Simulation summary

1. gaseous Pt(C2H5)I(PF3)3: ωB97X-D3(BJ) dipole moment μ 3.61 D
2. clean rutile SnO<sub>2</sub>(110), ordered monolayer of the phosphonic acid C12H27O3P (R-PO(OH)2 → RPO3H* + H*, R = dodecyl, H* on a surface anion): r2SCAN+rVV10 on rev-vdW-DF2 geometries (remark: not checked against measurements; sensitive to the slab's thickness; a small difference, which magnifies errors; at one density or more, not every molecule is bonded to the surface; at one density or more, a proton has passed between the heads, so the equation gives their average form) reaction energy per additional molecule as coverage goes from 3.11 to 4.66 nm⁻² (negative if favourable) -2.2 eV
3. B replacing Si at the Σ3 (111)[1-10] symmetrical tilt grain boundary in C1 NiSi<sub>2</sub>, 1 solute atom per 0.88 nm²: PBEsol (remark: not checked against measurements) Rice-Wang ΔW<sub>sep</sub> per solute, no solute migration to a better surface site after cleavage (< 0 embrittling) -0.04 eV
4. bare molybdenum (110) substrate, band of the in-plane vibration of H bonded to three Mo (mixed with the up-and-down vibration of H bonded to three Mo; the 2nd highest in wavenumber of 3 such; one mode per cell) at the reacting site after the step SiH3* → SiH2* + H* (earlier: SiH4 dissociates at its bond to H), cell area 1.1 nm²: PBEsol (remark: not checked against measurements; the product may have lower forms) per-cell infrared absorption intensity for light polarized normal to the surface 0.0 km/mol
5. transformation of H<sub>2</sub>O plus SiF<sub>3</sub>(CH<sub>2</sub>OH) into CH<sub>3</sub>OH plus SiF<sub>3</sub>(OH) under aqueous conditions, non-ionized species at 1 mol·L⁻¹ in pure water, solvent not modeled explicitly: PBE0-D3(BJ)/SMD//B3LYP-D4 (remark: checked against only a few measurements) ΔG at 25 °C -105.7 kJ mol⁻¹
6. β-Ga<sub>2</sub>O<sub>3</sub> [C2/m], rhenium-on-gallium substitution, on Ga bonded to 6 O at 2.00 Å on average, magnetization 2 μB per cell at charge +2 and 3 μB per cell at charge +1: DD-r2SCAN + one-dimensional multiphonon theory with HSE06 coupling (remark: the carrier changes its orbital on the way; other routes probably dominate; such values missed their lab check badly, and real capture can be far faster) electron trapping cross-section at 300 K, direct multiphonon mechanism, trap charge +2 before capture 1.8e-24 cm²
7. orthorhombic (Pca2_1) Hf<sub>0.5</sub>Zr<sub>0.5</sub>O<sub>2</sub>(001) ferroelectric capacitor with W(110) electrodes at zero bias, 8-cation-layer film, cation-ordered, strained bcc W electrodes matching the film, abrupt single domain, cubic fluorite taken as zero polarization, P pointing from bottom interface to top, one H added between cation planes 2 and 3 from the bottom, 1 per 79 Å², charge-neutral cell, counting starts at the interface P points away from: r2SCAN+rVV10 (remark: not checked against measurements) defect-induced Δ(E<sub>band</sub> − E<sub>F</sub>) in cation plane 7 -0.08 eV, defect-induced Δ(E<sub>band</sub> − E<sub>F</sub>) in cation plane 8 0.00 eV
8. diamond (C), substitutional sulfur dopant, charge state +1, total spin 1/2, approximate point group C3v: HSE06 combined contribution of all carbon atoms to the net spin magnetisation 0.63 electrons, combined contribution of all sulfur atoms to the net spin magnetisation 0.37 electrons